Calculated properties

Q: What does hybrid DFT (HSE06) give for a (110) slab of As2 B1 K3 (C2/c, No. 15) (KAs termination above K, from the bulk band edges)?
A: The E_vac − E_CBM is 1.22 eV.

Task: estimate the hybrid DFT (HSE06) result for a (001) slab of Al1 Cr1 La3 S7 (P2₁, No. 4) (S termination above S and La, from the bulk band edges).
Answer: E_vac − E_CBM 3.40 eV

Task: estimate the hybrid DFT (HSE06) result for a (110) slab of Al1 Cu1 Mg2 Se4 (I-42m, No. 121) (Mg₂Se₂ termination above CuAlSe₂, from the bulk band edges).
Answer: E_vac − E_CBM 3.44 eV

Task: estimate the DFT (r2SCAN) result for a (0001) slab of As2 Be2 Ca1 (P-3m1, No. 164) (Be termination above As, from the bulk band edges).
Answer: E_vac − E_CBM 3.72 eV

Task: estimate the DFT (r2SCAN) result for a (001) slab of Ge7 Si25 (P1, No. 1) (GeSi₃ termination above GeSi₃ and 4 Si, from the bulk band edges).
Answer: E_vac − E_CBM 4.25 eV

Task: estimate the r²SCAN+rVV10 result for the (10-2) surface of BiScSe3 (P21/m) (ending in Se over BiSe, Sc and Se, from the bulk band edges).
Answer: E_vac − E_CBM 4.55 eV

Q: What does DFT (r2SCAN) give for a (001) slab of B2 O5 Sr2 (P2₁/c, No. 14) (O termination above O and B, from the bulk band edges)?
A: The E_vac − E_CBM is 0.98 eV.

Q: What does DFT (r2SCAN) give for the (11-1) surface of BaSeO3 (P21/m) (ending in O over SeO, from the bulk band edges)?
A: The E_vac − E_CBM is 1.65 eV.

Q: What does DFT (r2SCAN) give for a (10-11) slab of Al8 Ge3 Sr14 (R-3, No. 148) (a half layer of Sr termination above Al, from the bulk band edges)?
A: The E_vac − E_CBM is 2.80 eV.

Q: What does hybrid DFT (HSE06) give for a (110) slab of Ge2 O6 Zr1 (C2/c, No. 15) (GeO₂ termination above O, from the bulk band edges)?
A: The E_vac − E_CBM is 3.11 eV.

Task: estimate the hybrid DFT (HSE06) result for a (001) slab of Mn1 Sb2 Te4 (C2/m, No. 12) (Te termination above Sb, from the bulk band edges).
Answer: E_vac − E_CBM 3.72 eV

Task: estimate the hybrid DFT (HSE06) result for the (110) surface of Ba3ZrS5 (I4/mcm) (ending in Ba2S2 over BaS2, from the bulk band edges).
Answer: E_vac − E_CBM 2.59 eV